formula  system  functional  remark  result
W(110) (clean surface)  Mo(CO)6 adsorbed on a full inhibitor layer of 1,2,4-triazole (bound by triazole → C2H3N3*; 2.7 per nm²), cell footprint 1.48 nm²  rev-vdW-DF2//r2SCAN+rVV10  not checked against measurements  molecular adsorption energy (negative if bound) -0.66 eV
the gas-phase reaction ZrI4 + H2S → ZrI3(SH) + HI  -  CCSD(T)//PBE0-D3(BJ)  not checked against measurements  reaction enthalpy at 298 K 56.2 kJ/mol